crystal  space group  case  method  remark  result
Mg5In4Al  P4/mmm  (110) surface, 4.5 Å film  hybrid DFT (HSE06)  doubtful: it includes the strain energy of another functional's geometry  surface energy 0.67 J/m2
Cd3Zn3S4Se2  C2, No. 5  (1 0 0) slab, film 12.1 angstroms in thickness  rev-vdW-DF2  -  electron affinity 4.46 eV
SnPt4Se10  P-3m1, No. 164  point defect Pt_i×, cell size N_atoms = 45  rVV10  doubtful: the cells may differ in a second way, such as a distortion that only some of them made, so their differences needn't come from the stated change  density of states within about 0.4 eV of the Fermi level 0.328 states/eV per atom
PbSe3  Pnma, No. 62  point defect v_Pb×, cell size N_atoms = 32  DFT (r2SCAN)  -  mean outward shift of the defect site's first shell of neighbours -0.107 Å; largest shift of a host atom 0.366 Å